DFT results

crystal, system, theory, remark, ¹⁷O quadrupolar coupling constant C_Q [MHz]
InGaZnO4 quenched into the amorphous state at 270 K ps⁻¹, "O atom (bonded to 1 Ga and 2 Zn; 3.72 Å from the defect) at an O vacancy holding two H (charge +2; as one H on metal and a hydroxyl; the missing O was bonded to 2 In and 1 Ga; nearest metals Ga at 1.8 Å, In at 2.4 Å, Zn at 2.9 Å, In at 3.0 Å and In at 3.7 Å)", HSE06 on r2SCAN geometries, such values missed their lab check; a learned potential made the glass, 4.06